First-principles data

When one Ti atom on free-standing monolayer InSe with one Se vacancy in the upper face (where it lands from below) is calculated with r2SCAN+rVV10 (remark: this method missed its lab check), the height above the sheet's mid-plane is -3.15 Å.
When the etch step PF3(g) → F (on 1 Al) + PF2 (on 1 Al and 1 O) (PF3 breaking its P-F bond) on bare α-Al2O3(0001) (1.37 nm² cell) is calculated with r2SCAN+rVV10 (remark: charges from the smooth valence density), the Bader charge of the reacting O atom at the transition state is -1.54 e, the Bader charge of the reacting Al atom at the transition state is 2.48 e, the Bader charge of the reacting P atom at the transition state is 2.21 e and the Bader charge of the reacting F atom at the transition state is -0.80 e.
We ran scalar-relativistic LDA on an isolated pair of neutral B and Lu atoms (lowest electronic state found, relative to the separate atoms) (remark: not checked against measurements) and found that its interaction energy (0.15 Å apart) is 10516.1 eV, its interaction energy (0.2 Å apart) is 5794.2 eV, its interaction energy (0.25 Å apart) is 3504.4 eV, its interaction energy (0.3 Å apart) is 2274.6 eV, its interaction energy (0.35 Å apart) is 1540.5 eV and its interaction energy (0.4 Å apart) is 1069.0 eV.
We ran DFT (r2SCAN) on an O atom (bonded to 1 In and 2 Zn at 1.90 to 2.10 Å) in amorphous oxide with a metal composition of In:Ga:Zn = 1:1:4 (defect-free, quenched sample 1) (remark: such values missed their lab check; a learned potential made the glass) and found that its quadrupole coupling C_Q of ¹⁷O is 3.58 MHz and its field-gradient asymmetry η is 0.29.
When an inhibitor layer of (dimethylamino)trimethylsilane (bound by SiMe3(NMe2) + H* → SiC3H9* + C2H7N) on amorphous InGaZnO4 with 6.9 OH/nm² (1.16 nm² cell) is calculated with rev-vdW-DF2//r2SCAN+rVV10 (remark: r2SCAN+rVV10 missed its lab check on layers' densities and losses; one patch of a glass that a learned potential made; the slab has a lower form), the reaction energy per added molecule (from 0 to 0.9 per nm²) is -0.93 eV, the reaction energy per added molecule (from 0.9 to 1.7 per nm²) is -0.87 eV, the reaction energy per added molecule (from 1.7 to 2.6 per nm²) is -0.87 eV, the reaction energy per added molecule (from 2.6 to 3.4 per nm²) is -0.35 eV and the reaction energy per added molecule (from 3.4 to 4.3 per nm²) is 0.73 eV.
When one Zr atom on a free-standing trigonal-prismatic (1H) MoS2 monolayer with two adjacent S top-bottom pairs missing is calculated with RPBE on r2SCAN+rVV10 geometries (remark: not checked against measurements; a trap on the path costs more to leave; assumes that the spin changes freely; leaving the opening costs more), the barrier to pass through the sheet from where it lands is 2.61 eV.
We ran B2GP-PLYP-D3(BJ)//ωB97X-D3(BJ) on the gas-phase dissociation SiMeCl3 → SiMeCl2 + Cl (remark: not checked against measurements) and found that its bond dissociation energy at 0 K is 4.73 eV.
We ran r2SCAN+rVV10 on the removal of one surface atom as H2O(g) on SnO2(110) (rutile, initially clean) + 2.3 HCl(ads) per nm² (1.29 nm² cell) (remark: not checked against measurements; an upper bound; sensitive to the slab's thickness) and found that its removal energy (at the easiest site found, with any ligands taken from the surface) is 3.83 eV.
We ran PBEsol on r2SCAN+rVV10 geometries on a free-standing (-101) film of 8 cation layers cut from monoclinic (P21/c) HfO2 (with 1 H2O taken up on each face per 35 Å² cell) (remark: not checked against measurements; sensitive to the arrangement of H) and found that its magnitude of the difference between its faces' vacuum levels is 0.01 eV.
When an O atom (bonded to 2 In and 1 Zn; 3.99 Å from the defect) at an O vacancy holding one H (charge -1; as H on metal; the missing O was bonded to 2 In and 2 Zn; nearest metals Zn at 1.9 Å, Zn at 2.0 Å, In at 2.2 Å, In at 2.4 Å and Zn at 3.3 Å) in amorphous oxide of In and Zn in the atomic ratio 1:2 is calculated with DFT (r2SCAN) (remark: such values missed their lab check; a learned potential made the glass; it may ionize in a larger cell; metals trap two of the electrons, and in HSE06 such forms are almost never as stable as charge +1; the sign means little, as η is near 1), the quadrupole coupling C_Q of ¹⁷O is -2.10 MHz and the field-gradient asymmetry η is 0.96.
When O atom loss from gaseous WO2(NH2)2 to form WO(NH2)2 is calculated with ωB97M-V//ωB97X-D3(BJ) (remark: not checked against measurements), the bond dissociation energy at 0 K is 7.03 eV.
When the TiN/o-Hf0.5Zr0.5O2/TiN stack in short circuit ((001)-oriented Pca2_1 film, Ti-terminated (111) electrodes) (8 cation planes thick, ordered alloy, rock-salt TiN strained to fit the film, abrupt single-domain model, polarization counted from cubic fluorite, with 1/2 O added for each outermost cation at its top interface, polarized toward the top interface, at the interface that the polarization points toward) is calculated with r2SCAN+rVV10 (remark: not checked against measurements; the film reconstructed here), the areal density of contacts from the film's Hf to the electrode's Ti is 12.6 per nm², the shortest length of contacts from the film's Hf to the electrode's Ti is 3.03 Å and the mean length of contacts from the film's Hf to the electrode's Ti is 3.37 Å.
We ran RPBE on one adsorbed H atom on an Rh(111) substrate (remark: not checked against measurements) and found that its adsorption energy from the free atom (negative if bound) is -2.670 eV.
We ran DFT-PBEsol on the band of the symmetric N-H stretch of NH2 bonded to Mo (one mode per cell) at the reacting site after the step N-MoCl4* + NH3 → N-MoCl3(NH2)* + HCl (earlier: MoCl5 binds at N-H and loses Cl as HCl; one surface proton had also moved) on β-Si3N4(0001) covered with NH2 (6.0 nm⁻²) and NH (6.0 nm⁻²) (1.5 nm² cell) (remark: the product may have lower forms) and found that its mean length of the stretching bonds is 1.024 Å.
When anatase-phase TiO2 with 2 Ti replaced by P and 2 O replaced by N in a cell of 8 formula units (lowest arrangement found, stress-free, space group P21, the ideal anatase cell's axes a ≤ b, single domain at 0 K and fixed strain) is calculated with DFT (LDA) (remark: the same calculation in r2SCAN+rVV10 missed its lab check), the permittivity between fields of ±1 MV/cm (along b) is 26.0, the polarization induced by 1 MV/cm (along b, in the stiffer sense) is 2.21 μC/cm², the energy density stored at 1 MV/cm (along b, in the stiffer sense) is 1.10 J/cm³, the polarization induced by 1 MV/cm (along b, in the softer sense) is 2.22 μC/cm² and the energy density stored at 1 MV/cm (along b, in the softer sense) is 1.10 J/cm³.
We ran harmonic transition-state theory on optB88-vdW//rev-vdW-DF2 on surface decomposition of WO(OH)Cl2* to WO2Cl2* + H* on the Si termination of tetragonal-phase WSi2(112) (remark: the same calculation in rev-vdW-DF2 missed its lab check on barriers; the surface itself rearranges) and found that its log10 of the forward rate constant in s⁻¹ (200 °C) is 7.1, its log10 of the forward rate constant in s⁻¹ (300 °C) is 8.2 and its log10 of the forward rate constant in s⁻¹ (400 °C) is 9.0.
When polar orthorhombic HfO2 (space group 29) with cation-site Sr at 3.12% and compensating O vacancies on 1.56% of the O sublattice ((001) film at -1% biaxial strain, one quasi-random Hf31SrO63 cell) is calculated with r2SCAN+rVV10, the mean Bader charge of Sr is 1.59 e, the mean Bader charge of Hf is 2.72 e and the mean Bader charge of O is -1.37 e.
When Cu substituting for Ga in α-Ga2O3 is calculated with r2SCAN with HSE06 band edges (remark: less sure for a partly filled d or f shell; the carriers may be the host's own; a charge may not be stable; the host's gap may be too narrow; this method missed its lab check), the transition level above valence band (+2/+1) is 0.67 eV and the transition level below conduction band (+2/+1) is 3.97 eV.
We ran DFT (r2SCAN) on InGaZnO4 in the R3m structure with 11.1% Si occupancy of the Zn positions (dopant density 1.4×10²¹ cm⁻³) (crystal with Ga and Zn in separate layers, periodic array of neutral dopants, at the undoped r2SCAN lattice, no spin-orbit coupling) (remark: not checked against measurements) and found that its dopant scattering potential for electrons (rms matrix element times cell volume, between states 0.73 Å⁻¹ apart and 1.51 eV from the band edge) is 14 eV Å³.
When Ge in place of one Al atom 2.4 Å below the Al(111) surface is calculated with BEEF-vdW on rescaled rev-vdW-DF2 geometries (remark: the same calculation in rev-vdW-DF2 missed its lab check on pure metals), the substitution energy (Ge taken from solid Ge, Al returned to solid Al) is 0.46 eV and the segregation energy (from the like site 4.7 Å deep, negative if this site is favored) is -0.05 eV.
When an ordered monolayer of the sulfonic acid C18H38O3S (R-SO3H → RSO3* + ½ H2, R = octadecyl) on bare Ru(0001) (3.97 molecules per nm², 1 per cell) is calculated with BEEF-vdW on rev-vdW-DF2 geometries (remark: not checked against measurements), the reaction energy per molecule (from the uncoated surface and the gas, negative if favourable) is -2.52 eV and the work function of the uncoated surface is 5.23 eV.
When the reaction [C5H7O2]* + Ru(EtCp)2 → EtCp* + [C5H7O2]Ru(EtCp)* (Ru(EtCp)2 = bis(ethylcyclopentadienyl)ruthenium) at a full inhibitor layer of acetylacetone (enol) (bound by Hacac + OH* → C5H7O2* + H2O; 3.1 per nm²) on amorphous Ta2O5 with 4.7 OH/nm² (1.27 nm² cell) is calculated with optB88-vdW//r2SCAN+rVV10 (remark: not checked against measurements; a higher saddle may lie on the way; from a constrained structure, not a true saddle; one patch of a glass that a learned potential made; the constraint may raise the top; the slab has a lower form), the transition-state energy (relative to the separated reactants) is 3.14 eV.
When the reaction Si2Cl6 → Si2Cl6* (between the inhibitors) at a full inhibitor layer of (dimethylamino)trimethylsilane (bound by SiMe3(NMe2) → SiC5H14N* + ½ H2; 2.0 per nm²) on clean W(110) surface (1.48 nm² cell, gas at 10 Pa) is calculated with transition-state theory on r2SCAN+rVV10 (remark: not checked against measurements; from a constrained structure, not a true saddle; other bonds change too; the inhibitors move aside, over an unknown barrier; the top may be a constrained point on the way into the layer; with estimated vibrations), the log10 of the net rate per site in s⁻¹, ignoring competing reactions (250 °C) is -9.4, the log10 of the net rate per site in s⁻¹, ignoring competing reactions (400 °C) is -7.5 and the log10 of the net rate per site in s⁻¹, ignoring competing reactions (550 °C) is -6.3.
We ran r2SCAN-D4//ωB97X-D3(BJ) on ZrOI⁻ formation by electron attachment to gas-phase ZrOI2 with loss of a neutral iodine atom (remark: not checked against measurements; includes a large, rough spin-orbit shift) and found that its thermochemical threshold energy at 0 K is 2.05 eV.